Computed values

Within Eliashberg theory (on r²SCAN's linear response, with PBEsol's spin-orbit correction), tetragonal Sc2Pd4SnGe in P4/mmm (spin-orbit: if heavy) is found to have a r2SCAN superconducting transition temperature from isotropic Eliashberg theory including any spin-orbit correction of 4.3 K, an anisotropic Eliashberg Tc with the r2SCAN functional (incl. SOC correction, if any) of 4.5 K, a λ_ep (r2SCAN, with any SOC correction) of 0.97, an Allen-Dynes logarithmic average frequency ω_ln (r2SCAN, any SOC correction included) of 6.7 meV, a linear specific heat coefficient γ_el (r2SCAN, incl. any SOC correction) of 15.32 mJ/(mol K²) and an intrinsic London penetration depth from r²SCAN, with any correction for spin-orbit coupling of 66 nm.
orthorhombic TiS2 in Cmce (temperature: 600, bands: hse06, doping: 21) was studied in Boltzmann transport at a constant relaxation time (r²SCAN's bands fitted to HSE06's, with spin-orbit coupling), where its Seebeck coefficient at 600 K and an electron concentration of 10²¹ cm⁻³ in the constant relaxation time approximation equals -146 uV/K, its conductivity effective mass m*_c at 600 K for an electron concentration of 10²¹ cm⁻³ equals 0.76 mₑ, its complexity factor N_v*K* for n-type doping of 10²¹ carriers/cm³ at 600 K equals 7.5, its maximum n-type power factor at 600 K (τ = 10 fs) equals 78.5 μW/(cm K²), its (S²σ)_max for electron doping along the highest-PF axis (CRTA, τ = 10 fs, T = 600 K) equals 129.1 μW/(cm K²) and its n-type PF_best/PF_worst at 600 K and the optimal doping for the best axis equals 47.4.
Li2CuVO4 in Pmn21 was studied in r2SCAN meta-GGA, where its position of the strongest infrared absorption line equals 752 1/cm, its maximum IR mode intensity equals 1439 km/mol per formula unit, its total IR intensity per unit volume equals 56.53 km/mol per Å³, its strength of the most intense infrared absorption line normalised to the summed strength of all lines equals 30 % and its frequency of the highest optical mode at q = 0 neglecting LO–TO splitting equals 797 1/cm.
trigonal AlSiHSe in P-3m1 (temperature: 300) was studied in r²SCAN+rVV10, where its κ_lat along the highest-conductivity axis (T = 300 K, r2SCAN+rVV10) equals 9.6 W/m-K, its direction-averaged phonon thermal conductivity of the isotopically pure crystal at 300 K from the Boltzmann transport equation with r2SCAN equals 6.88 W/m-K, its four-phonon contribution to the total scattering rate of heat-carrying phonons at 300 K (BTE, r2SCAN) equals 16.4 % and its r2SCAN BTE mean free path Λ_50 at 50% thermal conductivity accumulation at 300 K equals 26.8 nm.
Li3Ti3V2Co5Ge5 in Imm2 was studied in HSE06 hybrid DFT, where its calculated smallest valence-to-conduction band separation at the same k-point equals 1.62 eV.
Within r2SCAN meta-GGA, orthorhombic ordered Mg0.5Zn0.5O in Pna2_1 is found to have a B_0 of 137 GPa.
tetragonal BaNiC2 in P4_1 was studied in r²SCAN+rVV10, where its G-modulus equals 49 GPa and its Young modulus equals 126 GPa.
Within r2SCAN meta-GGA, tetragonal Nb5As4 in I4/m is found to have a ΔE_f of -0.71 eV per atom.
monoclinic LuBN2 (1 0 0) in P2_1 was studied in r2SCAN meta-GGA, where its ionisation energy equals 5.74 eV.
orthorhombic FePt2SbO8 in Imm2 was studied in HSE06 hybrid DFT, where its phonon MFP at 50% of cumulative κ_L at 300 K from the HSE06 Boltzmann transport equation equals 100.4 nm and its fraction of the scattering of heat-carrying phonons arising from four-phonon (4ph) processes in an HSE06 Boltzmann transport calculation at 300 K equals 4.9 %.
Within r2SCAN meta-GGA, monoclinic SnAsTe3 in P2_1/m is found to have a cell volume per atom of 32.2 Å³/atom.
Within r²SCAN+rVV10, monoclinic P4S6 (0 1 1) in P2_1/c is found to have a surface formation energy of 0.16 J/m^2.